Simulation summary

Formula & Symmetry & System & Theory & Remark & Result \\
\hline
amorphous SiO2 with 4.1 OH per nm² & - & loss peak (mostly the umbrella of CH3 bonded to C) in the infrared difference spectrum (after less before, reacting groups only, field normal to the surface, 20 cm-1 line width) of the step O-H* + O-Hf(NEtMe)3* → (O)2Hf(NEtMe)2* + HNEtMe (earlier: Hf(NEtMe)4 binds at O-H and loses NEtMe as HNEtMe), 1.5 nm² cell & r2SCAN+rVV10 & such values missed their lab check in r2SCAN+rVV10; one small patch, and a learned potential made the glass; the product may have lower forms & harmonic wavenumber 1383 cm⁻¹ \\
silicon nitride Si-N scission by HF$_2$⁻ with NH$_4$⁺ (aqueous, cluster model SiF$_3$-NHSiH$_3$) & - & microsolvated by 3 additional H2O, c(preassociated etchant) = 1 mol/L, associative path & PBE0-D3(BJ)/SMD//B3LYP-D4 & this method missed its lab check & product-complex free energy at 25 °C, referenced to the free reactants -62.2 kJ/mol \\
O-deficient site (V_O) with added S close to the a-SiO$_2$/a-InGaZnO$_4$ interface & - & within non-crystalline InGaZnO$_4$, 1.3 Å from interface no. 1 & HSE06 & one site in one model; a lower structure may be missing; not checked against measurements & detachment energy of sulfur as a free atom when the Fermi level lies at the conduction band edge of amorphous InGaZnO$_4$ 3.83 eV \\
polar o-phase (Pca21) HfO$_2$ (001) film with 6 layers of metal ions and vacuum on both sides & - & polarization along c, 1 Cl⁻ adsorbed on the positive surface and 1 H⁺ on the negative surface per 26 Å² cell & r2SCAN+rVV10 & not checked against measurements & effective coordination number CN_eff for cation plane 1, starting from the surface with positive polarization charge 5.5; effective coordination number CN_eff for cation plane 2, starting from the surface with positive polarization charge 7.1; effective coordination number CN_eff for cation plane 3, starting from the surface with positive polarization charge 6.8; effective coordination number CN_eff for cation plane 4, starting from the surface with positive polarization charge 6.8; effective coordination number CN_eff for cation plane 5, starting from the surface with positive polarization charge 6.7; effective coordination number CN_eff for cation plane 6, starting from the surface with positive polarization charge 5.8 \\
thermal ALD of NiSi on Ni/Si-terminated NiSi(111) from NiCp(NO), then SiH4, then H2 & - & doses: 10 Pa for 2 s then 100 Pa for 10 s then 100 Pa for 10 s, with 5 s purges & a mean-field microkinetic model on RPBE//rev-vdW-DF2 (worse than guessing on published processes) & this model missed its lab check; the model has no sink for the precursor's carbon, so any that stays limits growth; saturation is unsure, as dense layers rebuild the surface; no growth of NiSi, with solid SiO2 favoured; that may be false, as this functional puts deposition too far uphill & net Ni loading per cycle at T = 200 °C 0.11 atoms/nm²; net Si loading per cycle at T = 200 °C 0.060 atoms/nm² \\
low-density a-InGaZnO$_4$ (ρ = 5.24 g/cm³) & - & Zn atom (bonded to 3 O; to 4 O without the defect; 3.29 Å from the defect) at interstitial H (charge -1; as H on metal; nearest metals In at 1.9 Å, In at 2.1 Å, Ga at 3.1 Å, Zn at 3.3 Å and Zn at 3.5 Å) & HSE06 on r2SCAN geometries & such values missed their lab check; a learned potential made the glass; usually not the lowest form at this charge & ⁶⁷Zn quadrupole coupling constant (C_Q) 47.2 MHz \\
gaseous N2O & - & - & PBE0-D3(BJ) & - & electric dipole moment 0.03 D; HOMO level -9.84 eV; calculated ε$_{LUMO}$ − ε$_{HOMO}$ 9.53 eV; ZPE 30.2 kJ/mol; S°(298 K) 219 J/(mol K) \\
wurtzite AlN with Zn on 8.33% of the cation sites and Ti on 8.33% of the cation sites & - & stress-free, one quasi-random Al40Zn4Ti4N48 cell & PBEsol & not checked against measurements & a-axis length 3.145 angstrom; unit-cell edge c 4.993 angstrom \\
one S atom on free-standing monolayer h-BN with a divacancy & - & - & rev-vdW-DF2 on r2SCAN+rVV10 geometries & r2SCAN+rVV10 missed the one such barrier measured; bonds of the sheet break open; the top is no saddle, but the path's highest minimum; partly strain, at r2SCAN+rVV10's lattice constant & transition-state energy E$_{TS}$ for penetration (isolated-atom reference) -6.39 eV; energy relative to an adatom on the pristine sheet (at the transition state for passing through) -5.42 eV \\
the reaction CH3C* → CH2C* + H* on Ni(111) & - & - & RPBE//rev-vdW-DF2 & - & transition-state energy relative to the adsorbed reactant 1.11 eV \\
gaseous HNMe2 & - & name: dimethylamine & binary-encounter-Bethe (BEB) theory on Hartree-Fock orbitals with an ωB97M-V threshold & - & peak electron-impact total ionization cross section (TICS) 8.25 Å² \\
hcp-Ru(11-20) slab with one S atom adsorbed per supercell & - & slab cell with in-plane area A = 80 Å^2 & LAK + Boltzmann transport & the same calculation in r2SCAN missed its lab check & 1 - p (0 for a specular surface) 0.755; direction-averaged (ρ − ρ$_{bulk}$)·d per surface of a thick film 5.79 μΩ cm nm; dρ/d(1/t) per surface in the thick-film limit, J ∥ [0001] 2.97 μΩ cm nm; dρ/d(1/t) per surface in the thick-film limit, J ∥ [1-100] 8.61 μΩ cm nm; cross section for diffuse scattering per defect 8.7 Å²; increase in ρt over the clean surface, normalized to 1 defect per nm² 0.67 μΩ cm nm \\
tantalum nitride (TaN) & No. 189 & point defect H$_\text{i}$, H absorbed from H$_2$ gas into its preferred site, coordinated to 4 Ta and 6 N & r2SCAN+rVV10 on rescaled r2SCAN geometries & not checked against measurements & E$_{sol}$ (no ZPE) 0.84 eV; heat of solution with the ZPE correction calculated in r2SCAN 0.95 eV \\
intermediate in the aqueous oxidation of the Si-H bond of Si(OSiH3)(SiH3)2-H (a cluster model of silicon's native oxide) by peracetic acid & - & 3 further explicit waters, etchant at 1 mol/L, multistep oxidation; at this point: adduct & B3LYP-D4/C-PCM & - & interatomic distance r(Si-H) for the bond to the departing group 1.491 angstrom \\
beta-N$_4$Si$_3$ & No. 176 & point defect H$_\text{N}$, threefold-axis N (2c) replaced by H, charge-neutral, relaxed away from the ideal substitutional position & HSE06 & its small supercell probably lowers the symmetry; rough, as an atom is too loosely held to be harmonic & on-site force constant of H along the softest direction 1.8 eV/Å²; intermediate principal value of the onsite force-constant tensor Φ$_{ii}$ of the hydrogen atom 3.0 eV/Å²; largest eigenvalue of the on-site force-constant matrix of H 24.2 eV/Å² \\
initially bare Al(111), after adsorbing 3.6 N per nm² & - & reaction N(g) → N(surface), 0.83 nm² cell & rev-vdW-DF2//r2SCAN+rVV10 & r2SCAN+rVV10 missed its lab check; a rebuilt layer, which a real surface needn't reach & mean energy of reaction for building up this coverage from zero -6.72 eV \\
diamond cubic Si & - & point defect Sc$_\text{i}$, charge +2, spin 1/2, about C3v symmetry, nucleus: Si with 4 Si at 2.33 to 2.48 Å and 1 Sc at 2.49 Å, 2.49 Å from the atom with the most spin & DD-PBE0 on HSE06 geometries & the isotropic part lacks core polarization & ²⁹Si isotropic hf coupling (A$_{xx}$ + A$_{yy}$ + A$_{zz}$)/3 -69.6 MHz; b(²⁹Si) (A∥ = a + 2b) -2.99 MHz \\
elementary step MoCl$_5$* → MoCl$_4$* + Cl* on Cl-covered Mo(110) with 5.3 preadsorbed Cl atoms per nm² & - & slab area 1.12 × 10⁻¹⁴ cm² per cell & rev-vdW-DF2 & this method missed its lab check on clean surfaces' barriers; the layer rearranges into a higher form than its reference, and a lower one may exist; the barrier may be too low, as DFT didn't follow the whole path; the clean surface's value is doubtful & coverage-induced shift of the transition-state energy from its clean-surface value, both relative to the gas phase 2.00 eV \\
scission of CH$_2$NH$_2$* into CHNH$_2$* and H* on the (011) face of IrSi terminated by Si (axes b < a < c) & - & - & harmonic transition-state theory on RPBE//rev-vdW-DF2 & - & log10 of the forward rate constant in s⁻¹ at 200 °C 8.1; log10 of the forward rate constant in s⁻¹ at 300 °C 9.1; log10 of the forward rate constant in s⁻¹ at 400 °C 9.8; log10 of the reverse rate constant in s⁻¹ at 300 °C, per site at unit coverages 11.1 \\
RhF$_6$* + B* → RhF$_5$* + BF* step on the (111) surface of Rh & - & - & rev-vdW-DF2 & this method puts whole depositions too far uphill & surface reaction energy ΔE, each adsorbate in its own cell -3.22 eV \\
Al(111)/Pca2_1-HfO$_2$(111)/Al(111) junction in short circuit & - & MFM stack with abrupt interfaces, single-domain FE of 6 cation layers, FCC aluminum strained to the FE lattice, P counted from nonpolar cubic fluorite & TASK on r2SCAN+rVV10 geometries & not checked against measurements & out-of-plane internal field E$_{int}$ in the film (positive if parallel to the polarization) 1.5 MV/cm \\
wurtzite GaN & - & point defect Sn$_\text{Ga}$, charge state +1 & r2SCAN & - & Sn displacement from the ideal lattice site 0.01 angstrom \\
zirconium oxide (ZrO$_2$) & No. 137 & point defect Cu$_\text{Zr}$ & r2SCAN & the spin is unsure & no. of unpaired electrons for defect charge +6 1; no. of unpaired electrons for defect charge +5 0.0; no. of unpaired electrons for defect charge -2 1; no. of unpaired electrons for defect charge -3 0.0 \\
gas-phase dissociative ionization e⁻ + i-C3F7CN → CF3CF(CF2)CN⁺ + F + 2 e⁻ & - & parent molecule: heptafluoroisobutyronitrile & B2GP-PLYP-D3(BJ)//ωB97X-D3(BJ) & this method's mean absolute error is over its lab check's limit & minimum energy thermochemically required for the reaction at 0 K 14.42 eV \\